Computed values

[vdW-DF-cx] tetragonal AsCl2Fe4P (space group P4mm, tetragonal), AFM stacking of FM (100) layers (remark: doubtful: it includes the strain energy of another functional's geometry): total energy with respect to the ferromagnetically initialised solution = 137.7 meV per Fe atom
[vdW-DF-cx] FeNbTe3 (space group P21/m), spins alternating (010) planes (remark: doubtful: it includes the strain energy of another functional's geometry): total energy with respect to the ferromagnetically initialised solution = 71.58 meV per Fe atom
[LDA+U] calcite-type CFeO3, NSP calculation (remark: doubtful: it includes the strain energy of another functional's geometry): total energy with respect to the ferromagnetically initialised solution = 507.5 meV per Fe atom
[rSCAN] FeSn2 (space group I4/mcm), no spin (remark: doubtful: it includes the strain energy of another functional's geometry): total energy with respect to the ferromagnetically initialised solution = 602.1 meV per Fe atom
[SCAN] Fe6GaAs (space group P-6m2), no spin (remark: doubtful: it includes the strain energy of another functional's geometry): total energy with respect to the ferromagnetically initialised solution = 798.1 meV per Fe atom
[MS2] LaFeO3 (space group R-3c), no spin (remark: doubtful: it includes the strain energy of another functional's geometry): total energy with respect to the ferromagnetically initialised solution = 211.7 meV per Fe atom
[LDA] rhombohedral BiFe2O6P (space group R3m, rhombohedral), NSP calculation (remark: doubtful: it includes the strain energy of another functional's geometry): total energy with respect to the ferromagnetically initialised solution = 112.5 meV per Fe atom
[PW91] orthorhombic F3FeNa (space group Cmcm, orthorhombic), AFM stacking of FM (010) layers (remark: doubtful: it includes the strain energy of another functional's geometry): total energy with respect to the ferromagnetically initialised solution = -0.09 meV per Fe atom
[LDA] hexagonal FeSb (space group P63/mmc, hexagonal), AFM stacking of FM (10-10) layers (remark: doubtful: it includes the strain energy of another functional's geometry): total energy with respect to the ferromagnetically initialised solution = -46.27 meV per Fe atom
[optB86b-vdW] Fe3TlSe3 (space group P63/m), no spin (remark: doubtful: it includes the strain energy of another functional's geometry): total energy with respect to the ferromagnetically initialised solution = 172.6 meV per Fe atom
[PBE] cubic AlFe3H (space group Pm-3m, cubic), NSP calculation (remark: doubtful: it includes the strain energy of another functional's geometry): total energy with respect to the ferromagnetically initialised solution = 333.3 meV per Fe atom
[PBE] tavorite FeHLiO5P, NSP calculation (remark: doubtful): total energy with respect to the ferromagnetically initialised solution = 662.9 meV per Fe atom
[PW91] Fe3GaB (space group Pm-3m), no spin: total energy with respect to the ferromagnetically initialised solution = 185.7 meV per Fe atom
[r²SCAN] hedenbergite (CaFeO6Si2), AFM stacking of FM (001) layers (remark: doubtful: it includes the strain energy of another functional's geometry): total energy with respect to the ferromagnetically initialised solution = 0.20 meV per Fe atom
[rSCAN] gamma′-Fe4N, AFM stacking of FM (111) layers (remark: doubtful: it includes the strain energy of another functional's geometry): total energy with respect to the ferromagnetically initialised solution = 243.5 meV per Fe atom
[PBE] RbZrFeAs2 (space group I-4m2), spins alternating (001) planes (remark: doubtful: it includes the strain energy of another functional's geometry): total energy with respect to the ferromagnetically initialised solution = 1.49 meV per Fe atom
[PBEsol] tetragonal Fe2LaO6Sr (space group P4/mmm, tetragonal), NSP calculation (remark: doubtful): total energy with respect to the ferromagnetically initialised solution = 742.3 meV per Fe atom
[PBEsol] rhombohedral CFe2O (space group R-3m, rhombohedral), NSP calculation (remark: doubtful: it includes the strain energy of another functional's geometry): total energy with respect to the ferromagnetically initialised solution = 273.8 meV per Fe atom
[PBE] hexagonal FeGe, AFM stacking of FM (0001) layers (remark: doubtful: it includes the strain energy of another functional's geometry): total energy with respect to the ferromagnetically initialised solution = -10.02 meV per Fe atom
[PW91] tetragonal Fe2PdPt (space group P4/mmm, tetragonal), AFM stacking of FM (001) layers (remark: doubtful: it includes the strain energy of another functional's geometry): total energy with respect to the ferromagnetically initialised solution = 36.82 meV per Fe atom
[r²SCAN] cubic perovskite FeO3Sr, NSP calculation (remark: doubtful: it includes the strain energy of another functional's geometry): total energy with respect to the ferromagnetically initialised solution = 1749 meV per Fe atom
[AM05] L12 AlFe3, NSP calculation (remark: doubtful: it includes the strain energy of another functional's geometry): total energy with respect to the ferromagnetically initialised solution = 312.9 meV per Fe atom
[LAK] BaLaFe2O6 (space group Fm-3m), spins alternating (111) planes (remark: doubtful: it includes the strain energy of another functional's geometry): total energy with respect to the ferromagnetically initialised solution = -28.01 meV per Fe atom
[r²SCAN] tetragonal Bi2Fe2Rb (space group I4/mmm, tetragonal), NSP calculation (remark: doubtful: it includes the strain energy of another functional's geometry): total energy with respect to the ferromagnetically initialised solution = 1021 meV per Fe atom
[PBEsol] cubic FeO6Pb2Ta (space group Fm-3m, cubic), NSP calculation: total energy with respect to the ferromagnetically initialised solution = 144.5 meV per Fe atom
[PBE] hexagonal Fe6GaSb (space group P-6m2, hexagonal), NSP calculation (remark: doubtful): total energy with respect to the ferromagnetically initialised solution = 395.3 meV per Fe atom
[PBE] SrFe2P4O14 (space group P-1), no spin (remark: doubtful: it includes the strain energy of another functional's geometry): total energy with respect to the ferromagnetically initialised solution = 1452 meV per Fe atom
[PBE] CsRbFe4As4 (space group C2/m), no spin (remark: doubtful: it includes the strain energy of another functional's geometry): total energy with respect to the ferromagnetically initialised solution = 50.24 meV per Fe atom